Computed values

Within Boltzmann equation in r2SCAN+rVV10, with Hg's mass set to 65.4, HgRuO4 (P2/c) (temperature: 300, mass of: Hg, mass: 65.4) (remark: without scattering by electrons or spins) is found to have a κ_l,b (300 K, BTE, r2SCAN, mass substitution on one element) of 1.82 W m-1 K-1 and a c-axis lattice thermal conductivity at 300 K from the Boltzmann transport equation in r2SCAN with the atomic mass of one element altered of 7.39 W m-1 K-1.

Within Boltzmann equation in r2SCAN, with Hg's mass set to 112.4, AgHg2InTe4 (I-42m) (temperature: 300, mass of: Hg, mass: 112.4) (remark: without scattering by electrons) is found to have a κ_l,b (300 K, BTE, r2SCAN, mass substitution on one element) of 1.09 W m-1 K-1 and a c-axis lattice thermal conductivity at 300 K from the Boltzmann transport equation in r2SCAN with the atomic mass of one element altered of 1.18 W m-1 K-1.

Within Boltzmann equation in r2SCAN+rVV10, with Li's mass set to 52, LiCrBr4 (P2/c) (temperature: 300, mass of: Li, mass: 52.0) (remark: without scattering by spins) is found to have a κ_l,b (300 K, BTE, r2SCAN, mass substitution on one element) of 1.43 W m-1 K-1 and a c-axis lattice thermal conductivity at 300 K from the Boltzmann transport equation in r2SCAN with the atomic mass of one element altered of 2.18 W m-1 K-1.

Within Boltzmann equation in r2SCAN, with W's mass set to 96, monoclinic WMo2O6 (P21/c, No. 14) (temperature: 300, mass of: W, mass: 96.0) (remark: without scattering by electrons; metallic, and in good metals electrons carry most of the heat; the lattice part leaves out scattering by electrons, so may be too high) is found to have a κ_l,b (300 K, BTE, r2SCAN, mass substitution on one element) of 33.59 W m-1 K-1 and a c-axis lattice thermal conductivity at 300 K from the Boltzmann transport equation in r2SCAN with the atomic mass of one element altered of 35.77 W m-1 K-1.

rhombohedral HgGaSbTe (R3m, No. 160) (temperature: 300, mass of: Hg, mass: 112.4) was studied in Boltzmann equation in r2SCAN+rVV10, with Hg's mass set to 112.4 (remark: without scattering by electrons), where its κ_l,b (300 K, BTE, r2SCAN, mass substitution on one element) equals 2.42 W m-1 K-1 and its c-axis lattice thermal conductivity at 300 K from the Boltzmann transport equation in r2SCAN with the atomic mass of one element altered equals 1.67 W m-1 K-1.

Mn3WO6 (R-3) (temperature: 300, grain: 20, mass of: W, mass: 127.6) was studied in Boltzmann equation in r2SCAN, with W's mass set to 127.6 (remark: without scattering by spins), where its κ_l,b (300 K, BTE, r2SCAN, mass substitution on one element) equals 2.00 W m-1 K-1, its c-axis lattice thermal conductivity at 300 K from the Boltzmann transport equation in r2SCAN with the atomic mass of one element altered equals 1.62 W m-1 K-1 and its mean LTC at 300 K and 20 nm grain size from BTE calculations with the r2SCAN meta-GGA after changing one element's atomic mass equals 1.39 W m-1 K-1.

cubic Mn2In2O7 (Fd-3m, No. 227) (temperature: 300, mass of: In, mass: 29.0) was studied in Boltzmann equation in r2SCAN, with In's mass set to 29 (remark: without scattering by spins), where its κ_l,b (300 K, BTE, r2SCAN, mass substitution on one element) equals 4.80 W m-1 K-1 and its c-axis lattice thermal conductivity at 300 K from the Boltzmann transport equation in r2SCAN with the atomic mass of one element altered equals 4.80 W m-1 K-1.

monoclinic In2Zr3Te6 (C2/m, No. 12) (temperature: 300, mass of: In, mass: 12.0) was studied in Boltzmann equation in r2SCAN, with In's mass set to 12 (remark: without scattering by electrons; metallic, and in good metals electrons carry most of the heat; the lattice part leaves out scattering by electrons, so may be too high), where its κ_l,b (300 K, BTE, r2SCAN, mass substitution on one element) equals 1.11 W m-1 K-1 and its c-axis lattice thermal conductivity at 300 K from the Boltzmann transport equation in r2SCAN with the atomic mass of one element altered equals 0.57 W m-1 K-1.

Within Boltzmann equation in r2SCAN+rVV10, with Bi's mass set to 121.8, tetragonal In2AlBi3 (I-4m2, No. 119) (temperature: 300, mass of: Bi, mass: 121.8) (remark: without scattering by electrons; metallic, and in good metals electrons carry most of the heat; the lattice part leaves out scattering by electrons, so may be too high) is found to have a κ_l,b (300 K, BTE, r2SCAN, mass substitution on one element) of 4.73 W m-1 K-1 and a c-axis lattice thermal conductivity at 300 K from the Boltzmann transport equation in r2SCAN with the atomic mass of one element altered of 3.03 W m-1 K-1.

tetragonal Y5AuTe4 (I4/m, No. 87) (temperature: 300, mass of: Au, mass: 127.6) was studied in Boltzmann equation in r2SCAN+rVV10, with Au's mass set to 127.6 (remark: without scattering by electrons; metallic, and in good metals electrons carry most of the heat; the lattice part leaves out scattering by electrons, so may be too high), where its κ_l,b (300 K, BTE, r2SCAN, mass substitution on one element) equals 8.99 W m-1 K-1 and its c-axis lattice thermal conductivity at 300 K from the Boltzmann transport equation in r2SCAN with the atomic mass of one element altered equals 15.13 W m-1 K-1.

Within Boltzmann equation in r2SCAN, with Fe's mass set to 101.1, tetragonal SrFeO4 (I41/a, No. 88) (temperature: 300, mass of: Fe, mass: 101.1) (remark: without scattering by spins) is found to have a κ_l,b (300 K, BTE, r2SCAN, mass substitution on one element) of 2.17 W m-1 K-1 and a c-axis lattice thermal conductivity at 300 K from the Boltzmann transport equation in r2SCAN with the atomic mass of one element altered of 1.32 W m-1 K-1.

Within Boltzmann equation in r2SCAN+rVV10, with Ba's mass set to 39.1, orthorhombic LiBa2AlGe2 (Ibam, No. 72) (temperature: 300, mass of: Ba, mass: 39.1) (remark: without scattering by electrons; metallic, and in good metals electrons carry most of the heat; the lattice part leaves out scattering by electrons, so may be too high) is found to have a κ_l,b (300 K, BTE, r2SCAN, mass substitution on one element) of 2.01 W m-1 K-1 and a c-axis lattice thermal conductivity at 300 K from the Boltzmann transport equation in r2SCAN with the atomic mass of one element altered of 4.58 W m-1 K-1.